Computed values

| Crystal | Space group | Case | Theory | Remark | Surface energy [J m-2] |
|---|---|---|---|---|---|
| WGeSi (0 1 0) surface | Cmcm, No. 63 | 8.1 Å thin film | PET-MAD-S 1.6 (machine-learned potential) | - | 1.65 |
| Zr$_2$Ir (1 0 1) surface | I4/mcm, No. 140 | 8.5 Å thin film | r²SCAN | doubtful: it includes the strain energy of another functional's geometry | 1.83 |
| CaTlScN$_2$ (11$\bar{2}$0) surface | R3m, No. 160 | 5.1 Å thin film | GGA-PBEsol | - | 1.44 |
| RuNi | R-3m | (11-20) surface, 9.1 Å film | CHGNet 0.3.0 (machine-learned potential) | - | 1.82 |
| Ti2VCN2 | Immm | (010) surface, 4.2 Å film | GGA-PBEsol | - | 1.67 |
| hafnia (0 0 1) surface | Pbca, No. 61 | 15.2 Å thin film | optB88-vdW | doubtful: it includes the strain energy of another functional's geometry | 2.09 |
| Mg$_4$ZnS$_5$ (1 0 0) surface | C2/m, No. 12 | 15.9 Å thin film | PET-MAD-S 1.6 (machine-learned potential) | - | 1.28 |
| Mg$_2$Sn$_2$As$_3$ (11$\bar{2}$0) surface | R3m, No. 160 | 4.0 Å thin film | GGA-PBE | - | 0.34 |